| Crystal | Space group | System | Functional | Remark | Result |
|---|---|---|---|---|---|
| FeHfPt₂ | I4/mmm | - | r²SCAN + spin-orbit coupling | - | magnetocrystalline anisotropy constant -3.17 MJ/m³; MAE -1.2 meV per magnetic atom |
| AsGaGeS | P3m1 | - | r²SCAN+rVV10 | - | root-mean-square displacement of Ga along one axis at 298 K 0.108 angstrom; root-mean-square displacement of Ge along one axis at 298 K 0.106 angstrom; root-mean-square displacement of As along one axis at 298 K 0.106 angstrom; root-mean-square displacement of S along one axis at 298 K 0.107 angstrom |
| N₂NbY | P6₃/mmc | n-type carriers | HSE06 + spin-orbit coupling | - | absolute Seebeck coefficient S(T = 900 K) at doping level N = 1e+18 cm⁻³ -1 uV/K |
| AlLa₂N₃ | C2/c | free holes | r²SCAN + spin-orbit coupling | - | maximum power factor divided by relaxation time at 600 K 27 ×10¹⁰ W/(m K² s); maximum power factor divided by relaxation time at 900 K 33 ×10¹⁰ W/(m K² s) |
| As₄Se₇Sn | P-3m1 | - | r²SCAN + spin-orbit coupling | The undoped crystal's own electrons and holes change the coefficient by 10 μV/K or more up to 10¹⁸ per cm³ at 300 K, up to 10¹⁹ at 600 K and up to 10²⁰ at 900 K, and the second set's often at heavier doping and lower temperature too. Those values, of which some even have their sign reversed, hang on the gap, and on giving electrons and holes the same relaxation time. r2SCAN usually makes a gap too narrow. HSE06 gives these bands a gap of 0.42 eV | thermoelectric power of the undoped crystal parallel to the c axis at room temperature 250 uV/K; thermoelectric power of the undoped crystal parallel to the c axis at 600 K 425 uV/K; thermoelectric power of the undoped crystal parallel to the c axis at 900 K 261 uV/K |
| AuCLa₂Rh | P4/mmm | 197Au Mössbauer spectroscopy | r2SCAN | - | quadrupole splitting ΔE_Q of Au -0.62 mm/s; electric field gradient V_zz at Au -5.88 ×10²¹ V/m²; asymmetry parameter of the electric field gradient at Au 0.00 |
| CuCoPtS4 | Imma | - | HSE06 + spin-orbit coupling | - | undoped Seebeck coefficient at 600 K in the density-of-states scattering model -768 uV/K; undoped Seebeck coefficient at 900 K in the density-of-states scattering model -530 uV/K |
| bixbyite In₂O₃ | - | In-site Al (AlIn), 8a site, fractional coordinates 0, 0, 0, growth limit where the defect forms most readily | r²SCAN with HSE06 band edges | - | formation energy at the VBM for charge state +2 0.04 eV; formation energy at the VBM for charge state +1 0.28 eV; formation energy at the VBM for charge state 0 0.82 eV |
| AuBr₂Cl₆Cs | P1 | 197Au Mössbauer spectroscopy | r²SCAN+rVV10 | - | quadrupole splitting ΔE_Q of Au -0.25 mm/s; electric field gradient V_zz at Au -2.23 ×10²¹ V/m²; asymmetry parameter of the electric field gradient at Au 0.66 |
| IOF3 | P212121 | - | r²SCAN+rVV10 | - | RMS atomic displacement (F, a axis, 298 K) 0.169 angstrom; RMS atomic displacement (F, b axis, 298 K) 0.161 angstrom; u_rms,∥c(F, 298 K) 0.163 angstrom |
| MoPt₆V | C2/m | - | r²SCAN + spin-orbit coupling | - | m_orb(V) for M ∥ [−0.16 1 0.16] 0.058 μ_B; m_orb(V) for M ∥ [1 0.43 0.77] 0.065 μ_B |
| ferroelectric H₂O₄PRb | - | - | r2SCAN | - | root-mean-square displacement of Rb along one axis at 0 K 0.053 angstrom; root-mean-square displacement of H along one axis at 0 K 0.123 angstrom; root-mean-square displacement of P along one axis at 0 K 0.049 angstrom; root-mean-square displacement of O along one axis at 0 K 0.067 angstrom |
| Sc4IrPd2Ag | R-3m | - | r2SCAN | - | electric field gradient V_zz at Ir 5.29 ×10²¹ V/m²; asymmetry parameter of the electric field gradient at Ir 0.00; magnitude of the Ir quadrupole coupling constant 104 MHz; highest ν_NQR(Ir) 52.1 MHz |
| B₂BiCaO₆ | R-3 | - | r2SCAN | - | computed band gap 0.32 eV |
| Cu2ZnGeTe3S | Cm | - | GW (G0W0 from HSE06) | - | computed band gap 0.78 eV |
| AgBiCr₂O₈ | I-4 | Cr self-interstitial (Crᵢ) | r²SCAN with HSE06 band edges | further charges may be stable; By its imaginary polar vibration the perfect crystal would distort at 0 K, and these numbers are for the undistorted form | ΔE_b (classical, nonradiative hole capture, q = +2) 0.25 eV; emission peak energy for radiative hole capture in charge state +2 0.81 eV |
| K5AuAs2 | P63/mmc | electrons | r²SCAN + spin-orbit coupling | The undoped crystal's own electrons and holes change the coefficient by 10 μV/K or more up to 10¹⁸ per cm³ at 900 K, and the second set's often at heavier doping and lower temperature too. Those values hang on the gap, and on giving electrons and holes the same relaxation time. r2SCAN usually makes a gap too narrow. HSE06 gives these bands a gap of 1.00 eV | maximum power factor divided by relaxation time at room temperature 2.3 ×10¹⁰ W/(m K² s); maximum power factor divided by relaxation time at 900 K 12 ×10¹⁰ W/(m K² s) |
| Li4MgPt2Zn | P-4m2 | - | r2SCAN | - | electric field gradient V_zz at Pt 5.68 ×10²¹ V/m²; asymmetry parameter of the electric field gradient at Pt 0.53 |
| CrNb3(PO4)6 | R3 | at 300 K | r²SCAN+U | - | lattice thermal conductivity along the a axis within a single 100 nm grain 1.8 W m-1 K-1; phonon thermal conductivity in the b direction inside one 100 nm grain 1.8 W m-1 K-1; phonon thermal conductivity in the c direction inside one 100 nm grain 1.6 W m-1 K-1 |
| koettigite (Zn₃(AsO₄)₂·8H₂O) | - | free holes | HSE06 + spin-orbit coupling | The holes are so heavy that they may hop rather than move in bands, which the calculation assumes | absolute Seebeck coefficient S(T = 300 K) at doping level N = 1e+18 cm⁻³ 708 uV/K; absolute Seebeck coefficient S(T = 300 K) at doping level N = 1e+19 cm⁻³ 510 uV/K; absolute Seebeck coefficient S(T = 300 K) at doping level N = 1e+20 cm⁻³ 313 uV/K; absolute Seebeck coefficient S(T = 300 K) at doping level N = 1e+21 cm⁻³ 121 uV/K |
| ordered Bi₂Se₂.₅S₀.₅ | C2/m | free holes | r²SCAN + spin-orbit coupling | The undoped crystal's own electrons and holes change the coefficient by 10 μV/K or more up to 10²⁰ per cm³ at 300 K, up to 10²¹ at 600 K and up to 10²¹ at 900 K, and the second set's often at heavier doping and lower temperature too. Those values, of which some even have their sign reversed, hang on the overlap, and on giving electrons and holes the same relaxation time. r2SCAN can close a real gap. HSE06 gives these bands a gap of 0.07 eV | absolute Seebeck coefficient S(T = 300 K) at doping level N = 1e+19 cm⁻³ -7 uV/K |
| Sn(100)/YOF(0001) | - | - | r²SCAN+rVV10 | - | equilibrium interfacial distance d_0 2.98 angstrom |
| CsF₇Yb₂ | Cmmm | - | r2SCAN | - | volume per atom 17.1 Å3/atom |
| FeNiSi₄Y₂ | Amm2 | - | r2SCAN | - | critical temperature for antiferromagnetic order 145 K; T_MFA 197 K; Weiss constant θ -175 K; total magnon bandwidth W_mag 84 meV; highest magnon speed 45 km s⁻¹ |
| monoclinic O₂Zr | - | pair made of Zr-site Sr and O-site Cl (SrZr–ClO) | r2SCAN | - | metastable E(0/1-) - E_VBM 0.18 eV |
| RbCu2Br3 | Cmcm | holes | HSE06 + spin-orbit coupling | The holes are so heavy that they may hop rather than move in bands, which the calculation assumes | absolute Seebeck coefficient S(T = 900 K) at doping level N = 1e+18 cm⁻³ 843 uV/K; absolute Seebeck coefficient S(T = 900 K) at doping level N = 1e+19 cm⁻³ 645 uV/K; absolute Seebeck coefficient S(T = 900 K) at doping level N = 1e+20 cm⁻³ 447 uV/K; absolute Seebeck coefficient S(T = 900 K) at doping level N = 1e+21 cm⁻³ 249 uV/K |
| amorphous Sr0.8Nb0.2O1.3 on GaN | - | - | r2SCAN | a learned potential made the glass | dielectric layer mass density 4.318 g cm⁻³; gate dielectric optical permittivity ε_opt 3.307 |
| Rb2LaOsO6 | Fm-3m | - | r2SCAN | - | Weiss constant θ 84 K |
| Co₃La₂ | Cmce | - | r²SCAN + spin-orbit coupling | - | La orbital magnetic moment (spin quantization axis along b) -0.014 μ_B; orbital moment per La atom (M ∥ c) -0.011 μ_B |
| c-N₄Zr₃ | - | neutral Zr vacancy (VZr), Zr-rich limit | r2SCAN | - | formation energy before relaxation 11.70 eV; change in total magnetization 0.0 μ_B |
| AsMgPSn | I2₁2₁2₁ | - | r²SCAN+rVV10 and r²SCAN | - | hole effective mass including the polaron correction 0.55 mₑ |
| AgAl₂CuS₄ | I-42m | - | r2SCAN | - | refractive index for light polarized perpendicular to the c axis 2.349; refractive index for light polarized along the c axis 2.441 |